chalcopyrite MgSnAs2, tin-site aluminum, at the chemical potential limit most favorable to the defect
functional: r²SCAN+rVV10 with HSE06 band edges
defect formation energy at the valence band maximum (q = 0): 1.12 eV
defect formation energy at the valence band maximum (q = -1): 1.15 eV